First-principles data

orthorhombic V-Co compound V₁₁Co [Immm, no. 71], under uniaxial strain of +2.4% in the [001] direction, other dimensions fixed by HISS → calculated band gap 0.00 eV